Calculated properties

ωB97M-V//ωB97X-D3(BJ) predicts that the gas-phase dissociation Ir(EtCp)(CO)2⁺ → Ir(EtCp)(CO) + CO⁺ (remark: not checked against measurements; a ground state's spin is unsure) has a dissociation energy at 0 K of 9.87 eV.
PW6B95-D3(BJ) on a saddle from the learned potential OrbMol-v2 gives the gas-phase protolysis Ni(CH2CHCH2)Cp + HCl → Ni(CH2CHCH2)Cl + CpH (remark: not checked against measurements; DFT didn't confirm this saddle) a relative electronic energy ΔE of the singlet TS (separated reactants as zero) of 59.6 kJ mol⁻¹.
scalar-relativistic LDA gives an isolated pair of neutral Li and O atoms (lowest electronic state found, classical scattering by the repulsive part of the potential, by centre-of-mass energy) (remark: not checked against measurements) a diffusion cross section at 100 eV of 0.783 Å², a diffusion cross section at 300 eV of 0.348 Å², a diffusion cross section at 1000 eV of 0.122 Å² and a diffusion cross section at 3000 eV of 0.0353 Å².
one-shot HSE06 on r²SCAN+rVV10 orbitals and geometries predicts that a free-standing Hf₀.₅Zr₀.₅O₂ slab (parent phase: tetragonal P42/nmc, orientation: (101), cation layers: 6) (bare slab with cations ordered in alternating Hf and Zr planes, Miller indices for a 3.6 × 3.6 × 5.2 Å cell) (remark: this method missed its lab check; the k-mesh can miss a band edge) has an ionization energy from the bulk VBM averaged over both surfaces of 8.32 eV.
LAK on r²SCAN geometries predicts that an O atom (bonded to 1 In and 2 Ga at 1.83 to 2.19 Å) in InGaZnO₄ in a low-density amorphous state at 4.75 g/cm³ (melt-quench model no. 8, without defects) (remark: such values missed their lab check; a learned potential made the glass) has a ¹⁷O C_Q of 4.86 MHz.
LAK gives W2CoB2 (Immm) (remark: not checked against measurements) an areal ballistic conductance for transport normal to the (001) plane of 0.552 ×10¹⁵ S/m², an areal ballistic conductance for transport normal to the (100) plane of 0.731 ×10¹⁵ S/m², an areal ballistic conductance for transport normal to the (010) plane of 0.858 ×10¹⁵ S/m², an areal ballistic conductance for transport normal to the (110) plane of 0.762 ×10¹⁵ S/m², an areal ballistic conductance for transport normal to the (101) plane of 0.706 ×10¹⁵ S/m² and an areal ballistic conductance for transport normal to the (011) plane of 0.783 ×10¹⁵ S/m².
harmonic transition-state theory on r²SCAN+rVV10//rev-vdW-DF2 gives CHNH(a) → HCN(a) + H(a) on the Al-terminated (001) face of θ-CuAl₂ (remark: the same calculation in rev-vdW-DF2 missed its lab check on barriers; the surface itself rearranges) a 300 °C reverse rate constant per site at unit coverages, log10(k/s⁻¹) of 4.2.
r²SCAN+rVV10 predicts that lone Zn atom on a substrate-free pristine 1T-HfS₂ single layer (in its adsorbed configuration) (remark: this method missed its lab check) has an atom-to-midplane distance of the sheet of 3.93 Å.
PBEsol on rescaled r²SCAN geometries (VASP) predicts that Ge substituting for Ga at the (110) antiphase boundary in GaAs (F-43m) (after a lateral shift from the ideal structure, charge state +1) (remark: not checked against measurements) has an E_seg at the site nearest the fault plane, negative for binding of -0.318 eV.
B2GP-PLYP-D3(BJ)//ωB97X-D3(BJ) gives the gas-phase dissociation RuCpCl(CO)2 → RuCpCl(CO) + CO (remark: not checked against measurements) a 0 K bond dissociation energy of 1.68 eV.
RPBE on rescaled r²SCAN geometries gives a substrate-free layer, 0.64 nm thick, parallel to the (0001) plane of Ru (P6₃/mmc) (slab of 3 atomic layers, ordered O adlayer (7.9 atoms/nm²) on the top surface, 300 K, transport along [11-20]) (remark: not checked against measurements) a ballistic Landauer conductance per width of 10.1 G₀/nm, a conductance per unit cross-section in the ballistic limit of 1.21 ×10¹⁵ S/m², a (G_bal/A)/(G_bal/A)_bulk of 0.846, a bulk-normalized conductivity (CRTA, same τ as bulk) of 0.504 and a G_bal/G_bal,clean along the same crystal direction of 0.755.
r2SCAN predicts that SiO₂ (P3₁21) (low-quartz structure, tension ∥ [2-1-13], all other σij = 0) (remark: this method missed its lab check; the indices depend on the axes' setting, which may be turned 180° about c from the usual one) has an ideal strength normalized by Young's modulus of 0.505.
LAK on r²SCAN geometries predicts that an O atom (bonded to 4 Ga; 3.50 Å from the defect) at an O vacancy (charge +2; the missing O was bonded to 3 Ga; nearest metals Ga at 2.2 Å, Ga at 2.3 Å, Ga at 2.7 Å, Ga at 3.3 Å and Ga at 3.8 Å) in amorphous Ga2O3 (remark: such values missed their lab check; a learned potential made the glass) has a ¹⁷O C_Q of 2.71 MHz.
harmonic transition-state theory on r²SCAN+rVV10//rev-vdW-DF2 predicts that the decomposition of adsorbed Mo(NH)Br to adsorbed MoBr and NH over the Mo/N-terminated (001) surface of β-Mo₂N (remark: the same calculation in rev-vdW-DF2 missed its lab check on barriers; the surface itself rearranges; a much lower path may exist) has a log10 k_fwd (s⁻¹) at 200 °C of -1.0, a log10 k_fwd (s⁻¹) at 300 °C of 1.4, a log10 k_fwd (s⁻¹) at 400 °C of 3.1 and a 300 °C reverse rate constant per site at unit coverages, log10(k/s⁻¹) of 7.0.
r²SCAN+rVV10 predicts that the reaction H2O(g) → OH* + H* (dissociative adsorption; OH goes to the In atom and H to the P atom) at two top atoms that surface each other across a trough (bare In and bare P) on clean (110) InP (1.47 nm² surface cell) (remark: charges from the smooth valence density) has a total Bader charge of the atoms that came from the gas (at the transition state) of -0.51 e and a total Bader charge of the atoms that came from the gas (with the products adsorbed) of -1.05 e.
LDA predicts that wurtzite Al0.75Sc0.25N with Zn on 12.5% of the cation sites and compensating vacancies on 4.17% of the N sites (stress-free, one quasi-random Al30Sc12Zn6N46 cell) (remark: the same calculation in r2SCAN+rVV10 missed its lab check) has an electromechanical coupling factor kt² of 24.3 %.
ωB97M-V//ωB97X-D3(BJ) gives an intermediate of the gas-phase oxidative addition Ru(cod)(CO)2 + H2 → RuH2(cod)(CO)2 (singlet, with both the old and the new bonds; cod: 1,5-cyclooctadiene) (remark: not checked against measurements) an enthalpy change from the free reactants at 298 K of -63.6 kJ mol⁻¹.
LAK on r²SCAN geometries predicts that an In atom (bonded to 6 O; 3.70 Å from the defect) at an O vacancy holding one H (charge +1; as H on metal; the missing O was bonded to 2 In and 1 Zn; nearest metals In at 1.9 Å, Zn at 2.3 Å, In at 2.6 Å, Ga at 2.9 Å and Ga at 3.3 Å) in amorphous phase of In-Ga-Zn-O with 3:2:1 cation stoichiometry (remark: such values missed their lab check, which had only other elements; a learned potential made the glass; includes a lasting rearrangement of the glass; the sign means little, as η is near 1) has an indium-115 quadrupolar coupling C_Q of -157 MHz.
r²SCAN+rVV10 on rescaled rev-vdW-DF2 geometries predicts that C_Ni in δ-Ni₂Si(100) (Ni-terminated, 4.4 Å below the surface) (lattice parameters b < a < c, C moves off the lattice site on relaxation) (remark: the same calculation in rev-vdW-DF2 missed its lab check on pure metals; the clean slab may be magnetic) has a substitutional formation energy (C from CH₄(g) − 2 H₂(g), Ni to ferromagnetic solid Ni) of 5.09 eV.
r²SCAN+rVV10 predicts that the reaction Mo(CO)6 → Mo(CO)5* + CO at a full inhibitor layer of 2,2,6,6-tetramethyl-3,5-heptanedione (enol) (bound by Hthd + OH* → C11H19O2* + H2O; 1.8 per nm²) on OH-terminated amorphous Al₂O₃ (7.2 OH nm⁻²) (1.11 nm² surface unit cell) (remark: not checked against measurements; a structure isn't fully relaxed; from a constrained structure, not a true saddle; one patch of a glass that a learned potential made; the slab has a lower form) has a saddle-point energy relative to the isolated reactants of 4.27 eV and an activation barrier from the adsorbed state of 4.68 eV.
PBE0-D3(BJ)//ωB97X-D3(BJ) predicts that the gas-phase dissociative ionization e⁻ + HfCp2(OH) → HfCp(OH)⁺ + Cp + 2 e⁻ (remark: not checked against measurements) has an Eth (thermochemical, 0 K) of 10.31 eV.
r2SCAN predicts that an O atom (bonded to 2 In and 2 Zn; 3.60 Å from the defect) at an O vacancy (charge 0; the missing O was bonded to 2 In and 2 Zn; nearest metals Zn at 1.7 Å, In at 1.8 Å, In at 2.1 Å, Zn at 2.9 Å and Zn at 3.5 Å) in amorphous In-Zn mixed oxide with a molar In-to-Zn ratio of 1:2 (remark: such values missed their lab check; a learned potential made the glass; it may ionize in a larger cell) has a ¹⁷O C_Q of 2.49 MHz and an asymmetry ηQ of the quadrupole coupling tensor of 0.83.
ωB97X-D3(BJ) gives gaseous SiHFCl2⁺ (doublet, cation of: dichlorofluorosilane) an E_ZPE of 0.406 eV, a lowest harmonic vibrational wavenumber of 194 cm-1 and a highest harmonic vibrational frequency of 2407 cm-1.
ωB97M-V//ωB97X-D3(BJ) predicts that the gas-phase dissociation AlMe2(CH2tBu)⁻ → AlMe(CH2tBu) + CH3⁻ (remark: not checked against measurements; the ion is at best metastable) has a dissociation energy at 0 K of 3.45 eV.